When Li3CuCl4 (space group R3m) is calculated with LDA, the mean atomic volume is 19 Å^3/atom. We ran r2SCAN+D3(BJ) on Be3Zn3S5Se (space group P3m1) (+2% biaxial strain in the (0001) plane, other dimensions held) and found that its mean electronic dielectric constant ε_∞ is 5.274, its isotropically averaged refractive index n(λ → ∞) is 2.296 and its birefringence (n_e − n_o) is 0.010. When Sb3AsO2S4 (space group Cm) is calculated with r2SCAN+D3(BJ) (remark: doubtful: the cell and its end members may not have kept one structure), the mixing energy relative to As2OS2 and Sb2OS2 in the Cmc21 structure is 13.84 meV atom⁻¹. We ran PET-OMAD-S (machine-learned potential) on cadmium sulfide (space group P3_221) (remark: doubtful: it includes the strain energy of another functional's geometry) and found that its enthalpy of formation is -0.5 eV/atom. In the lab, CdS (P63mc) shows a formation enthalpy of -161.9 kJ/mol, or -0.839 eV/atom (single crystal, 298 K). When Ge2SiN4 (space group Imma) (-1.5% (001) biaxial strain) is calculated with PET-OMAD-S (machine-learned potential), the mean atomic volume is 9 Å^3/atom. When Sc3AlO (space group Cmmm) is calculated with r2SCAN, the EPC constant λ is 0.267 and the electronic mean free path at T = 300 K is 5.664 nm. When Fr2TlGaCl6 (space group Fm-3m) is calculated with PET-MAD-S 1.6+D3(BJ) (machine-learned potential), the mean atomic volume is 31 Å^3/atom. We ran r2SCAN on YGaO2Te (space group P4mm) and found that its enthalpy of formation is -2.3 eV/atom. When 15R-silicon carbide (space group R3m) (uniaxially strained by +1.6% along [11-20]) is calculated with HSE06 (remark: without LO-TO splitting), the highest-frequency Γ mode without LO–TO splitting is 954 cm⁻¹. In the lab, unstrained SiC (15R, R3m) shows a highest zone-centre phonon of 965 cm⁻¹ (Raman). When Li2TlAsS4 (space group I-42m) is calculated with r2SCAN, the mean atomic volume is 23 Å^3/atom. When SnPb5Te6 (space group P-31m) is calculated with r2SCAN+rVV10, the mean atomic volume is 34 Å^3/atom. We ran MACE-MPA-0 (machine-learned potential) on tungsten triselenide (space group Im-3) (-1% (001) biaxial strain) and found that its mean atomic volume is 23 Å^3/atom. When BaSrO4 (space group Pmmn) (2/2 superlattice) is calculated with r2SCAN+D3(BJ)-ATM, the enthalpy of formation is -2.1 eV/atom. We ran rVV10 on K2YO6I (space group Fm-3m) (remark: doubtful) and found that its directionally averaged hole effective mass (harmonic mean) is 1.800 m₀. We ran BEEF-vdW on WTi2C3 (space group Cm) (cell parameters taken from WMo2C3) and found that its density of states N(E) averaged over approximately E_F ± 0.2 eV is 0.628 states/eV per atom. We ran HSE06 on ZnNi2In (space group P4/mmm) and found that its density of states N(E) averaged over approximately E_F ± 0.2 eV is 0.451 states/eV per atom, its mean Fermi speed is 6.033 10⁵ m/s, its VRH shear modulus G is 35.40 GPa, its VRH Young's modulus is 97.88 GPa, its polycrystalline Poisson's ratio ν (Hill average) is 0.382 and its polycrystalline longitudinal sound velocity is 4.517 km/s.